Computed values

Formula; Symmetry; Method; Remark; Mixing energy relative to Ge3N4 and Si3N4 in the Fd-3m structure [meV/atom]
spinel SiGe2N4; -; PET-MAD-S 1.6 (machine-learned potential); -; 65.16
Si5GeN8; R-3m; PBE+D2; doubtful: it includes the strain energy of another functional's geometry; 38.85
orthorhombic Si2GeN4; Imma; PBE+D3; doubtful: it includes the strain energy of another functional's geometry; 72.19
rhombohedral ordered Si1.5Ge1.5N4; R-3m; rSCAN; doubtful: it includes the strain energy of another functional's geometry; 67.99